Calculated properties

crystal & case & functional & remark & Bader charge of one Zr atom 3.1 Å from the defect center [e] & Bader charge of one Zr atom 3.2 Å from the defect center [e] & mean QTAIM charge q(O) of 2 atoms 3.4 Å from the centre of the defect [e] & Bader charge of one O atom 3.5 Å from the defect center [e] & mean QTAIM charge q(Zr) of 2 atoms 3.6 Å from the centre of the defect [e] & Bader charge of one Zr atom 3.7 Å from the defect center [e] \\
\hline
baddeleyite (O$_{2}$Zr) & Be incorporated on the Zr sublattice (Be$_{Zr}$), in the q = 0 charge state & r²SCAN & metastable, as the same atoms form a lower defect & 2.65 & 2.66 & -1.29 & -1.30 & 2.66 & 2.66 \\